Pb2TiSnO6 [Pmm2]
functional: PBEsol
electron band mass: 0.36 m₀

Bi2TaSbO8 [Cm], -0.75% isotropic strain within the (010) plane
functional: PBE
electron band mass: 0.99 m₀

ordered ZrSe1.5S0.5 [Cm], (100) in-plane biaxial strain of +1%, no out-of-plane cell relaxation
functional: PBE+D3(BJ)
remark: doubtful: the gap is so narrow that the bands may be inverted
electron band mass: 0.48 m₀

KAlTi2O6 [Amm2]
functional: PBEsol
electron band mass: 2.22 m₀

YSc3Al2N6 [C2], +1% isotropic strain within the (001) plane
functional: r²SCAN
electron band mass: 0.35 m₀

ordered PbHf0.5Ti0.5S3 [Amm2]
functional: PBEsol
electron band mass: 0.44 m₀

AlB5N6 [Amm2]
functional: rev-vdW-DF2
remark: doubtful
electron band mass: 1.02 m₀

ordered In0.5Ga0.5AlO3 [R3], (0001) in-plane biaxial strain of +1.6%, no out-of-plane cell relaxation
functional: PBE
electron band mass: 0.28 m₀